Q: What does HSE12s give for Cs4BeAs2 (R-3m, rhombohedral)?
A: The calculated minimum vertical band gap is 1.705 eV.

Q: What does DD-RSH-CAM give for CH3F (P21/c, monoclinic) (under an applied pressure of 4 GPa) (remark: doubtful: the cells may differ in a second way, such as a distortion that only some of them made, so their differences needn't come from the stated change)?
A: The calculated minimum vertical band gap is 12.89 eV.